DFT results

When hcp Au (P63/mmc) is calculated with GGA-PBEsol, the mean density of states in a window of roughly ±0.2 eV centred on EF is 0.298 states/eV per atom and the mean carrier speed at the Fermi energy is 12.89 10⁵ m/s.
When LiMoOsAl (F-43m) (under biaxial strain of -1.2% in the (001) plane) is calculated with DFT-LDA, the mean density of states in a window of roughly ±0.2 eV centred on EF is 0.130 states/eV per atom, the energy difference ΔE with respect to the unstrained lattice is 3.342 meV/atom and the mean in-plane normal stress in the tension-positive convention is -3.255 GPa.
When Nb3V2Cr (Cmmm) (under biaxial strain of +3.6% in the (001) plane) is calculated with optB88-vdW, the mean density of states in a window of roughly ±0.2 eV centred on EF is 1.405 states/eV per atom.
When MnSnS4 (P2/m) (strained +4.5% in shear between [010] and [001]) is calculated with MS-PBEl, the mean density of states in a window of roughly ±0.2 eV centred on EF is 0.052 states/eV per atom, the near-EF spin polarization is 24.27 % and the largest local spin magnetic moment μ_spin is 3.092 μ_B.
We ran r2SCAN+rVV10 on L12 VIr3 (cell parameters taken from TiIr3) and found that its mean density of states in a window of roughly ±0.2 eV centred on EF is 0.497 states/eV per atom, its mean carrier speed at the Fermi energy is 5.071 10⁵ m/s, its free-carrier plasma energy averaged over all directions is 5.456 eV and its (ρλ)_avg over directions is 11.01 10⁻¹⁶ Ω m².
When W2MoSnC4 (P3m1) is calculated with AM05, the mean density of states in a window of roughly ±0.2 eV centred on EF is 0.314 states/eV per atom.
We ran rVV10 on ordered AlP0.5As0.5 (R-3m) (under biaxial strain of +2.4% in the (0001) plane) and found that its mean density of states in a window of roughly ±0.2 eV centred on EF is 0.359 states/eV per atom.
When Zn2In (Pmmn) is calculated with DFT-LDA, the mean density of states in a window of roughly ±0.2 eV centred on EF is 0.342 states/eV per atom.
When ordered Ba0.5Sr0.5 (Pmmn) is calculated with rev-vdW-DF2, the mean density of states in a window of roughly ±0.2 eV centred on EF is 1.496 states/eV per atom and the mean carrier speed at the Fermi energy is 2.064 10⁵ m/s.
We ran GGA-PBEsol on Ta4Mo (R-3m) (under uniaxial strain of +1.5% in the [11-20] direction) and found that its mean density of states in a window of roughly ±0.2 eV centred on EF is 1.057 states/eV per atom, its energy difference ΔE with respect to the unstrained lattice is 2.140 meV/atom and its uniaxial stress (tension positive) is 2.661 GPa.
When CuAlBi (P6_3mc) is calculated with HSE06 hybrid DFT, the mean density of states in a window of roughly ±0.2 eV centred on EF is 0.314 states/eV per atom.
We ran WC on Nb5Cr (Cmmm) and found that its mean density of states in a window of roughly ±0.2 eV centred on EF is 1.270 states/eV per atom.
We ran optB86b-vdW on ordered ScSb0.2P0.8 (Immm) and found that its mean density of states in a window of roughly ±0.2 eV centred on EF is 0.166 states/eV per atom.
When Ti2MoAlN2 (Imm2) (under 8 GPa) is calculated with r2SCAN meta-GGA, the mean density of states in a window of roughly ±0.2 eV centred on EF is 0.622 states/eV per atom.
When YZrPd2 (Amm2) is calculated with r2SCAN+SOC, the mean density of states in a window of roughly ±0.2 eV centred on EF is 0.663 states/eV per atom and the mean carrier speed at the Fermi energy is 3.706 10⁵ m/s.
When HfNbPtS6 (P3m1) is calculated with DFT-LDA, the mean density of states in a window of roughly ±0.2 eV centred on EF is 0.287 states/eV per atom.